Crystal & Space group & Functional & Result \\
\hline
TlAlC2O6 & #148 & r2SCAN & ΔE_f -1.85 eV per atom \\
La2FeIrSi4 & Amm2 & r2SCAN & maximum spin moment within an atomic sphere 1.65 μB \\